1. In5AlP3Sb3 (space group P3m1): SevenNet-0 (machine-learned potential) polycrystalline shear modulus in the Voigt-Reuss-Hill approximation 13.73 GPa, Hill Young's modulus E<sub>H</sub> 37.13 GPa, c<sub>11</sub> 61.93 GPa, c<sub>12</sub> 31.72 GPa, c<sub>13</sub> 30.52 GPa, c<sub>33</sub> 68.68 GPa
2. orthorhombic In<sub>4</sub>AlP<sub>4</sub>Sb (space group Imm2), pressure: 2 GPa: DFT-PBEsol median optical excitation energy 3.883 eV
3. trigonal AcFeO<sub>6</sub>Cl (space group P312): hybrid DFT (HSE06) maximum atom-resolved spin moment 1.896 Bohr magnetons
4. GaAl2As3 (space group P3m1): WC electron band mass 0.08 mₑ
5. trigonal NaLiZnS<sub>2</sub> (space group P3m1): DFT-PBEsol polycrystalline shear modulus in the Voigt-Reuss-Hill approximation 25.51 GPa, Hill Young's modulus E<sub>H</sub> 63.97 GPa, Poisson's ratio from the Hill-averaged bulk and shear moduli 0.254, longitudinal wave speed c<sub>L</sub> in a polycrystal 5.116 km/s, v<sub>t</sub> (polycrystal) 2.938 km/s, Debye temperature from elastic constants 371.3 K
6. Zr2Fe2GeSb (space group I-42d): DFT-PBEsol N(E) within ~0.4 eV of E<sub>F</sub> 1.273 states/eV per atom, spin polarization near E<sub>F</sub> -50.94 %, maximum atom-resolved spin moment 1.300 Bohr magnetons
7. TiTa2Mo (space group Pm-3m): LAK calculated band gap 0.00 eV
8. monoclinic Si<sub>2</sub>H<sub>8</sub>N<sub>2</sub> (space group P2<sub>1</sub>/c): r²SCAN+D3(BJ) electron band mass 0.64 mₑ
9. monoclinic MgAgAlSe<sub>3</sub> (space group Cm), uniaxial strain ∥ [010]: -2%: GLLB-SC calculated minimum direct band gap 2.279 eV
10. monoclinic Pb<sub>4</sub>Zn<sub>2</sub>S<sub>3</sub>Se<sub>3</sub> (space group C2/m): DFT-PBEsol mean atomic volume 23.9 Å3/atom
11. orthorhombic TiTaNi<sub>2</sub>Al<sub>4</sub> (space group Pmm2): DFT (r2SCAN) formation energy per atom -0.34 eV/atom
12. tetragonal Ir<sub>3</sub>AlCu<sub>2</sub> (space group P4mm): DFT (r2SCAN) mass density 15.26 g/cm^3, mean nearest-neighbour distance 2.571 Å, lattice parameter a 2.761 Å, cell length c 10.43 Å, average of the 12 shortest interatomic distances from the Al site 2.674 Å
13. monoclinic K<sub>4</sub>CuAgSbBi (space group Cm): PET-OMAD-S (machine-learned potential) mean atomic volume 33.0 Å3/atom
14. cubic MnCo<sub>2</sub>Al (space group Fm-3m), (001)-plane biaxial strain: -1.5%: PBEsol+SOC magnetic moment per atom 1.00 μ_B/atom; vs experiment: unstrained MnCo2Al (Fm-3m): saturation moment per atom 1 μB
15. ScCo2C (space group P6222): rMS-RPBEl (remark: doubtful: it includes the strain energy of another functional's geometry) formation energy per atom -0.28 eV/atom
16. trigonal Co<sub>2</sub>AuCu<sub>2</sub>In (space group P3m1): DFT-PBEsol magnetic moment per atom 0.36 μ_B/atom
17. tetragonal CsRbZn<sub>2</sub>Bi<sub>2</sub> (space group P4mm): DFT-PBEsol c<sub>33</sub> 20.10 GPa, c<sub>44</sub> 6.47 GPa, Poisson's ratio from the Hill-averaged bulk and shear moduli 0.259, longitudinal wave speed c<sub>L</sub> in a polycrystal 2.186 km/s, v<sub>t</sub> (polycrystal) 1.247 km/s, Debye temperature from elastic constants 127.9 K
18. tetragonal MnFe<sub>6</sub>Ni<sub>7</sub> (space group P4/mmm): BEEF-vdW N(E) within ~0.4 eV of E<sub>F</sub> 0.863 states/eV per atom, spin polarization near E<sub>F</sub> -13.91 %, maximum atom-resolved spin moment 2.575 Bohr magnetons
19. tetragonal ZrIrGa<sub>5</sub> (space group P4/mmm), (001)-plane biaxial strain: -2%: DFT (r2SCAN) (remark: doubtful) strain energy E<sub>s</sub> 8.684 meV atom⁻¹
20. MgAl2B6 (space group P6/mmm): SCAN formation energy per atom -0.13 eV/atom
21. monoclinic TiAu<sub>6</sub>Ag (space group C2/m): PBEsol+DMFT calculated band gap 0.00 eV
22. cubic Cs<sub>3</sub>ScF<sub>6</sub> (space group Fm-3m): SCAN+rVV10 formation energy per atom -3.58 eV/atom
23. tetragonal Ti<sub>6</sub>CoPt (space group I4/mmm), (001)-plane biaxial strain: -1%: hybrid DFT (HSE06) (remark: doubtful: the average over energy may be far from the value at the Fermi level itself, and can even change the other way) N(E) within ~0.2 eV of E<sub>F</sub> 0.833 states/eV per atom
24. rhombohedral In<sub>2</sub>Ga<sub>5</sub>P<sub>7</sub> (space group R3m), uniaxial strain ∥ [0001]: +1.5%: DFT-PBEsol hole effective mass m<sub>h</sub>* harmonically averaged over directions 0.263 mₑ, strain energy E<sub>s</sub> 2.079 meV atom⁻¹, uniaxial tensile stress (negative in compression) 2.166 GPa